According to r2SCAN+rVV10, ML CuInP$_2$S$_6$ (CuInP$_2$S$_6$ prototype) (at +4% biaxial strain, uniform polarization reversal at fixed lattice, starting with the dipole pointing up, s is the path length over all atoms) (remark: not checked against measurements) has an electrostatic potential step at s = 0.36 Å (vacuum above minus below) of 0.46 V, an electrostatic potential step at s = 0.79 Å (vacuum above minus below) of 0.33 V, an electrostatic potential step at s = 1.22 Å (vacuum above minus below) of 0.18 V, an electrostatic potential step at s = 1.55 Å (vacuum above minus below) of 0.13 V, an electrostatic potential step at s = 2.04 Å (vacuum above minus below) of 0.04 V and an electrostatic potential step at s = 2.34 Å (vacuum above minus below) of 0.00 V.